| Crystal | Case | Theory | Remark | Free surface segregation energy E$_{seg}$ (bulk Ir substitutional reference, most stable site on either fracture surface, exothermic negative) [eV] |
|---|---|---|---|---|
| Cl-doped Σ5 (001) twist grain boundary in fcc Ir | 1 solute atom per 0.74 nm² | r2SCAN meta-GGA | not checked against measurements | -6.64 |